According to DFT (r2SCAN), Ca2La2IrRu3Sn4 (space group Fmm2, orthorhombic) has a mean distance from Ir to its 4 nearest neighbours of 2.710 Å.